At the LAK level, Sr2ZrVO6 (P4/mmm) (+4.5% biaxial strain in the (001) plane) shows a total density of states (TDOS) at E_F of 0.381 states/eV per atom, a spin polarisation of the electronic states near the Fermi level of 100 % and a largest single-site spin moment (m_max) of 1.071 Bohr magnetons.